| crystal | symmetry | system | method | remark | result |
|---|---|---|---|---|---|
| Mo | Im-3m | Sc on Mo's site at the ⟨100⟩ edge dislocation, Burgers vector ⟨100⟩, line along ⟨011⟩, glide plane (011), one defect per 8.9 Å of line | PBEsol | - | Sc nearest-neighbour distance in bulk 2.76 Å; Löwdin atomic charge on Sc (bulk) 0.14 e |
| SiC | F-43m, No. 216 | Si-site Sc at the Si core of the 90° Lomer dislocation, Burgers vector 1/2⟨110⟩, line along ⟨110⟩, glide plane (001), core structure: 5/7 ring, one defect per 12.3 Å of line | r2SCAN | the crystal between the cell's cores is strongly sheared | nearest-neighbour distance of Sc in the bulk, charge state -1 2.10 Å; net charge on the scandium atom from Löwdin population analysis, for the bulk defect with total charge -1 1.04 e |